formula & symmetry & system & functional & surface energy per unit area [J/m^2] \\
\hline
SrCaF4 & Cmc21 & (111) surface & r2SCAN+rVV10 & 0.6 \\
tantalum vanadium germanide (Ta$_{2}$V$_{3}$Ge) & No. 194 & (11$\bar{2}$1) surface & r²SCAN & 2.6 \\
intermetallic LaRu$_{2}$Al$_{10}$ (021) surface & No. 63 & - & r²SCAN & 1.5 \\
A15 Mo3Al & Pm-3n & (211) surface & r²SCAN & 3.1 \\